{"compound": "Zr4RhPd", "space_group": "P4/mcc", "method": "r²SCAN", "absorption of a small sphere in water (400 to 700 nm) [μm²/μm³]": 16, "absorption of a small sphere in water (700 to 1350 nm) [μm²/μm³]": 4.1}
{"compound": "HfZrBiAs", "space_group": "P63mc", "method": "r²SCAN", "absorption of a small sphere in water (400 to 700 nm) [μm²/μm³]": 11, "absorption of a small sphere in water (700 to 1350 nm) [μm²/μm³]": 6.1}
{"compound": "Mg4In2Ga3", "space_group": "C2/m", "method": "r²SCAN", "absorption of a small sphere in water (400 to 700 nm) [μm²/μm³]": 5.5, "absorption of a small sphere in water (700 to 1350 nm) [μm²/μm³]": 1.5}
{"compound": "Zn2Ga8Al", "space_group": "C2/m", "method": "r²SCAN", "absorption of a small sphere in water (400 to 700 nm) [μm²/μm³]": 5.8, "absorption of a small sphere in water (700 to 1350 nm) [μm²/μm³]": 2.2}
{"compound": "TaCoIrCu", "space_group": "F-43m", "method": "r²SCAN", "absorption of a small sphere in water (400 to 700 nm) [μm²/μm³]": 10, "absorption of a small sphere in water (700 to 1350 nm) [μm²/μm³]": 4.4}
{"compound": "Sc2Se", "space_group": "P63/mmc", "method": "r²SCAN", "absorption of a small sphere in water (400 to 700 nm) [μm²/μm³]": 17, "absorption of a small sphere in water (700 to 1350 nm) [μm²/μm³]": 6.5}
{"compound": "NbRhSb", "space_group": "F-43m", "method": "r²SCAN", "absorption of a small sphere in water (400 to 700 nm) [μm²/μm³]": 5.9, "absorption of a small sphere in water (700 to 1350 nm) [μm²/μm³]": 5.4}
{"compound": "Cu4Au", "space_group": "I4/m", "method": "r²SCAN", "absorption of a small sphere in water (400 to 700 nm) [μm²/μm³]": 28, "absorption of a small sphere in water (700 to 1350 nm) [μm²/μm³]": 1.7}
{"compound": "WNi2Ir", "space_group": "I-4m2", "method": "r²SCAN", "absorption of a small sphere in water (400 to 700 nm) [μm²/μm³]": 6.8, "absorption of a small sphere in water (700 to 1350 nm) [μm²/μm³]": 3.3}
{"compound": "Sr2Cu3AuAs4", "space_group": "P-4m2", "method": "r²SCAN", "absorption of a small sphere in water (400 to 700 nm) [μm²/μm³]": 16, "absorption of a small sphere in water (700 to 1350 nm) [μm²/μm³]": 11}
{"compound": "Y2PdPt5", "space_group": "Pbam", "method": "r²SCAN", "absorption of a small sphere in water (400 to 700 nm) [μm²/μm³]": 9.0, "absorption of a small sphere in water (700 to 1350 nm) [μm²/μm³]": 5.6}
{"compound": "ZrNi2Cu", "space_group": "Pmmn", "method": "r²SCAN", "absorption of a small sphere in water (400 to 700 nm) [μm²/μm³]": 13, "absorption of a small sphere in water (700 to 1350 nm) [μm²/μm³]": 4.4}